{"compound": "atomic O adsorbed on α-cristobalite SiO2(101) with 2.4 OSiMe3 and 2.4 OH per nm²", "system": "adsorbate loading of 0.61 per nm²", "method": "RPA+rSE@PBEsol//r2SCAN+rVV10", "remark": "not checked against measurements; distant slab atoms move, so it may depend on the cell's size; one of several forms of this termination; at best metastable, as a reacted form is lower in r2SCAN+rVV10; a bond of the surface opens", "adsorption energy (negative if bound) [eV]": -1.43}
{"compound": "Ti3SiC2 (titanium carbosilicide)", "space_group": "P63/mmc, #194", "system": "Cu diffusion by exchange with a vacancy, replacing silicon, with a silicon-site vacancy as its partner", "method": "RPBE on r2SCAN geometries", "remark": "the same calculation in r2SCAN missed its lab check; diffusion in real samples may be far faster", "activation energy of diffusion with equilibrium vacancies (against bulk Si) [eV]": 2.74}
{"compound": "sapphire (aluminum(III) oxide)", "system": "Al-site Y (YAl), global-minimum configuration found for each charge state", "method": "HSE", "remark": "the supercell may bias an open shell's anisotropy; not checked against measurements", "slope of the formation energy with tensile biaxial strain in the (001) plane (charge +1, Fermi level at the valence band top) [meV/%]": -339, "slope of the formation energy with tensile strain under uniaxial stress along [100] (charge +1, Fermi level at the valence band top, minimum over orientations) [meV/%]": -143, "slope of the formation energy with tensile strain under uniaxial stress along [100] (charge +1, Fermi level at the valence band top, maximum over orientations) [meV/%]": -95}
{"compound": "gaseous Mo(NH2)3", "system": "name: triamidomolybdenum", "method": "ωB97X-D3(BJ)", "Hirshfeld charge on the Mo atom [e]": 0.62, "Hirshfeld charge on each amido ligand [e]": -0.21, "Hirshfeld spin population on the Mo atom": 2.77, "Hirshfeld spin population on each amido ligand": 0.08}
{"compound": "bare C54-TiSi2(001)", "system": "reaction HfCl4 → HfCl3* + Cl* at a full inhibitor layer of butanethiol (bound by BuSH → C4H9S* + H*; 5.1 per nm²), 1.57 nm² cell, gas at 10 Pa", "method": "transition-state theory on rev-vdW-DF2//r2SCAN+rVV10", "remark": "not checked against measurements; an unconfirmed saddle; other bonds change too; the inhibitors move aside, over an unknown barrier; the product can fall back, so it assumes a further step that takes 1 s; the slab has a lower form; with estimated vibrations", "log10 of the net rate per site in s⁻¹, ignoring competing reactions (150 °C)": -30.5, "log10 of the net rate per site in s⁻¹, ignoring competing reactions (250 °C)": -27.3, "log10 of the net rate per site in s⁻¹, ignoring competing reactions (350 °C)": -25.1}
{"compound": "amorphous InGaZnO4 (cooled at 270 K/ps)", "system": "Zn atom (neighbours O at 1.91, 1.95, 2.03 and 2.05 Å; H at 1.79 Å; nearest metal Ga at 3.05 Å; 1.79 Å from the defect) at interstitial H (charge 0; as H on metal; nearest metals Zn at 1.8 Å, Zn at 2.0 Å, In at 2.3 Å, Ga at 2.7 Å and Ga at 3.1 Å)", "method": "LAK on r2SCAN geometries", "remark": "a learned potential made the glass; the isotropic part lacks core polarization; this form is never the stable one in HSE06", "isotropic ⁶⁷Zn hyperfine coupling [MHz]": -63.2, "principal ⁶⁷Zn hyperfine value (smallest in size) [MHz]": -52.5, "principal ⁶⁷Zn hyperfine value (middle in size) [MHz]": -56.9, "principal ⁶⁷Zn hyperfine value (largest in size) [MHz]": -80.2}
{"compound": "hydroxylated (-111) face of monoclinic-phase HfO2 bearing 2.3 terminal and 2.3 bridging OH groups per square nanometer", "system": "F atom (bonded to C; F-C 1.36 Å; one of 4 alike) of intact adsorbed hexafluorobutadiene, coverage = 0.76/nm2", "method": "r2SCAN ΔSCF on r2SCAN+rVV10 geometries", "remark": "its lab check passed, but had no case like this; a bond of the surface opens", "core-level F 1s binding energy (from the vacuum level of the adsorbate-free surface, calibrated to one measured line) [eV]": 691.66}
{"compound": "β-Si3N4(0001) with 6.0 OH and 6.0 NH per nm², carrying the product of O-H* + Ru(tmm)(CO)3 → O-Ru(CO)3(tmm·H)*", "system": "reaction Ru(CO)3(tmm·H)* + H2 → RuH(CO)3(tmm·H)* + H* (with that H on an atom that held the fragment), 1.50 nm² cell", "method": "r2SCAN+rVV10", "remark": "not checked against measurements; the slab has a lower form", "activation barrier (from the adsorbed state) [eV]": 0.94, "transition-state energy (relative to the separated reactants) [eV]": 0.86, "reaction energy (from the separated reactants to the adsorbed products) [eV]": 0.13}
{"compound": "polar orthorhombic (Pca21) HfO2 with Si on 6.25% of the cation sites", "system": "ε = +1% (biaxial), (111) film, Hf30Si2O64 SQS supercell, uniform P reversal, oxygen moving across the cation planes via a Pbcm structure", "method": "r2SCAN+rVV10", "volume per cation site (at the transition state) [Å³]": 33.07, "computed band gap (at the transition state) [eV]": 4.60}
{"compound": "CH2NH2(ads) → CHNH2(ads) + H(ads) on the Ru(10-15) surface", "method": "rev-vdW-DF2", "remark": "not checked against measurements", "reaction energy (each species adsorbed separately) [eV]": -0.01}
{"compound": "CH3C(CH)NH adsorbed on the Al/Ni termination of NiAl(110)", "method": "optB88-vdW//rev-vdW-DF2", "remark": "the same calculation in rev-vdW-DF2 missed its lab check", "formation energy (against CH4(g), NH3(g) and H2(g)) [eV]": 2.57}
{"compound": "a-InGaZnO (In:Ga:Zn = 4:1:1)", "system": "In atom (bonded to 6 O at 2.12 to 2.33 Å), quenched structure 2, no defects", "method": "HSE06 on r2SCAN geometries", "remark": "such values missed their lab check, which had only other elements; a learned potential made the glass", "quadrupole coupling C_Q of ¹¹⁵In [MHz]": 152}
{"compound": "bimolecular oxidative-addition reaction between RhCl(CO)2(g) and HI(g) producing RhHClI(CO)2(g)", "method": "transition-state theory with Eckart tunneling on ωB97M-V//ωB97X-D3(BJ)", "remark": "this method missed its lab check on rates; in ωB97M-V at 300 °C it's limited by collisions, so only an upper bound; overstated, as the saddle lies below the reactants; may be far slower at low pressure", "log10 of the reaction probability per collision (100 °C, high-pressure limit)": 0.0, "log10 of the reaction probability per collision (200 °C, high-pressure limit)": 0.0, "log10 of the reaction probability per collision (300 °C, high-pressure limit)": -0.1, "log10 of the reaction probability per collision (400 °C, high-pressure limit)": -0.3}
{"compound": "2H-aluminium nitride", "system": "Al-site Mn (MnAl)", "method": "r2SCAN with HSE06 band edges", "remark": "such peaks were too low in GaN; this method missed its lab check on levels", "emission peak if radiative (electron capture at charge 0) [eV]": 2.13}
{"compound": "C vacancy near the SiO2/4H-SiC(0001) and (000-1) interfaces", "system": "interface 1: SiO2 on Si-face 4H-SiC(0001), depth in SiC: 1.3 Å, nearest neighbors of site: 4 Si", "method": "HSE", "remark": "one site in one model; the defect moves or rebonds away from this site; includes a wider rearrangement of the stack; this method missed its lab check", "effective correlation energy U (charge +1) [eV]": 0.06, "effective correlation energy U (charge 0) [eV]": 1.33}
{"compound": "the gas-phase dissociative ionization e⁻ + GaCl(OH2) → Ga(OH2)⁺ + Cl + 2 e⁻", "method": "PBE0-D3(BJ)//ωB97X-D3(BJ)", "remark": "not checked against measurements", "thermochemical threshold energy at 0 K [eV]": 9.99}
{"compound": "gas-phase dissociative ionization e⁻ + tBuNH2 → (CH3)2CNH2 + CH3⁺ + 2 e⁻", "system": "parent molecule: tert-butylamine", "method": "CCSD(T)//ωB97X-D3(BJ)", "thermochemical threshold energy at 0 K [eV]": 13.30}
{"compound": "interstitial P at the Σ3 (111)[1-10] symmetric tilt grain boundary in bcc W", "system": "one P atom per 0.17 nm² of boundary, pulled along its normal at 0 K with the lateral lattice held, 30-site bicrystal 4.5 Å across at its narrowest with boundaries 14 Å apart", "method": "GGA-PBEsol", "remark": "not checked against measurements; a rearranged structure's, as its atoms slid first; usually a few % past an instability", "ideal tensile strength (the highest normal stress) [GPa]": 26.2}
{"compound": "hydroxyl-terminated cubic bixbyite In2O3(111) carrying 3.4 bridging OH groups per nm², after 1.1 OH groups per nm² were each replaced by one F", "system": "reaction OH(surface) + 1/2 F2(g) → F(surface) + 1/2 O2(g) + 1/2 H2(g), lateral cell area of 1.78 nm²", "method": "r2SCAN+rVV10", "remark": "not checked against measurements", "mean reaction energy (from zero up to this coverage) [eV]": -0.73}
{"compound": "the reaction Mo(CH2CHCH2)Cp(CO)2* → Mo(CH2CHCH)Cp(CO)2* + H* on Mo(110) precovered with 1.7 (Cp) per nm²", "system": "1.75 nm² cell", "method": "rev-vdW-DF2", "remark": "this method missed its lab check on clean surfaces' barriers; no saddle, as the path falls straight to the products", "energy of the proposed path's top relative to the gas-phase reactant [eV]": -4.89}
{"compound": "NiCl2(10-14)", "system": "reaction Ni* + PF3(g) → Ni(PF3)* at a top Ni atom (originally bonded to 5 Cl), 1.44 nm² cell", "method": "rev-vdW-DF2//r2SCAN+rVV10", "remark": "not checked against measurements", "reaction energy of the ligand's uptake [eV]": -0.69}
{"compound": "single Ne atom on pristine freestanding graphene", "system": "permeation TS", "method": "r2SCAN+rVV10", "remark": "bonds of the sheet break open", "distance from the sheet's mid-plane [Å]": 0.00, "Bader charge of Ne [e]": -0.02, "shortest distance from the guest Ne to the sheet's C [Å]": 1.79, "widening of the opening (mean in-plane move of the nearest atoms away from the guest) [Å]": 0.21, "largest displacement of an atom of the sheet [Å]": 1.45, "deformation energy of the sheet [eV]": 11.21}
{"compound": "acid hydrolysis of the Si–N bond in the silicon nitride cluster model Si(OH)3-NH2 by H3O⁺ in aqueous solution", "system": "extra explicit waters: 3, etchant: 1 M, mechanism: associative, path: alternative to the lowest found", "method": "PBE0-D3(BJ)/SMD//B3LYP-D4", "remark": "this method missed its lab check; ωB97M-V's Si-N barriers are far below those from measured etch rates", "Gibbs energy barrier at 25 °C (largest rise from the reactants or any minimum reached first) [kJ/mol]": 29.8}
{"compound": "H/Si(111) at a coverage of one H on every top-layer Si atom", "system": "etch step (*Si)GeH2(OH) + H2O(g) → *SiH + GeH2(OH)2(g) (H2O breaking the last Ge-Si back bond), periodic slab with a lateral area of 1.15 nm²", "method": "transition-state theory on HSE06-D3(BJ)//r2SCAN+rVV10", "remark": "r2SCAN+rVV10 missed its lab check on barriers; the reference surface relaxed to a lower form", "log10 of the rate of crossing the barrier in s⁻¹ (from the gas at 1 Torr, per free site, 25 °C)": -22.4, "log10 of the rate of crossing the barrier in s⁻¹ (from the gas at 1 Torr, per free site, 250 °C)": -11.8, "log10 of the rate of crossing the barrier in s⁻¹ (from the gas at 1 Torr, per free site, 600 °C)": -6.1, "log10 of the rate constant of crossing the barrier in s⁻¹ (from the adsorbed state, 25 °C)": -18.0, "log10 of the rate constant of crossing the barrier in s⁻¹ (from the adsorbed state, 250 °C)": -5.4, "log10 of the rate constant of crossing the barrier in s⁻¹ (from the adsorbed state, 600 °C)": 1.2}
{"compound": "substrate-free TiO2 film (tetragonal rutile, P42/mnm) with (101) orientation and 3 layers of cations", "system": "pristine surface", "method": "one-shot HSE06 on r2SCAN+rVV10 orbitals and geometries", "remark": "not checked against measurements; these methods wrongly put other TiO2 phases below rutile", "energy relative to the bulk rutile (P42/mnm) phase [meV per cation]": 660.7}
{"compound": "gas-phase reaction PH2(iPr) → PH2 + iPr", "method": "PBE0-D3(BJ)", "P-C distance to the leaving ligand in the reactant [Å]": 1.862, "total Wiberg-Mayer bond order to the leaving ligand": 0.97, "relaxed force constant of the bond that breaks [N/m]": 260, "Bader charge on the leaving ligand in the reactant [e]": -0.42, "electronic dissociation energy to unrelaxed fragments [kJ/mol]": 323}
{"compound": "gaseous Rh(MeCp)", "system": "name: (methylcyclopentadienyl)rhodium", "method": "ωB97M-V//ωB97X-D3(BJ)", "ground-state spin multiplicity": 3}
{"compound": "pyridine adsorbed on bare monoclinic ZrO2(-111)", "system": "intact molecule, surface coverage 0.75 nm^-2", "method": "ωB97M-V//r2SCAN+rVV10", "adsorption energy (negative if bound) [eV]": -1.47}
{"compound": "a-InGaZnO (In:Ga:Zn = 1:1:2)", "system": "O atom (neighbours Zn at 1.98 Å (which has 4 O), In at 2.13 Å (4 O), In at 2.26 Å (6 O), In at 2.34 Å (5 O); 2.13 Å from the defect) at an O vacancy holding one H (charge 0; as H on metal; the missing O was bonded to 1 In, 1 Ga and 2 Zn; nearest metals Zn at 1.9 Å, Ga at 2.0 Å, In at 2.1 Å, Zn at 2.3 Å and Zn at 3.4 Å)", "method": "HSE06 on r2SCAN geometries", "remark": "not checked against measurements; a learned potential made the glass; it may ionize in a larger cell; this form is never the stable one in HSE06", "isotropic ¹⁷O hyperfine coupling [MHz]": -66.6, "principal ¹⁷O hyperfine value (smallest in size) [MHz]": -54.3, "principal ¹⁷O hyperfine value (middle in size) [MHz]": -54.5, "principal ¹⁷O hyperfine value (largest in size) [MHz]": -91.1}
{"compound": "NiSi2", "space_group": "Fm-3m", "system": "free-standing 0.62 nm thick (111) film, 6 atomic layers, both faces Si-terminated and cut 0.78 Å above the next Ni layer, with 8 O atoms/nm² adsorbed in an ordered layer on the top face", "method": "r²SCAN", "remark": "not checked against measurements", "adsorption energy per O atom (against ½ O2, negative if bound, without zero-point energy) [eV]": -2.44}
{"compound": "gaseous Re(OH)2⁺", "system": "triplet, cation of: dihydroxorhenium", "method": "B2GP-PLYP-D3(BJ)//ωB97X-D3(BJ)", "remark": "a ground state's spin is unsure", "electronic energy of the quintet relative to the triplet [eV]": 0.14}
{"compound": "gaseous Co(C6H10O)(C5H5) (C6H10O has SMILES C=CCOCC=C)", "system": "from the crystal with space group P21/c, 4 formula units per primitive cell", "method": "rev-vdW-DF2", "dipole moment [D]": 2.04, "mean Co-C bond length [Å]": 2.052}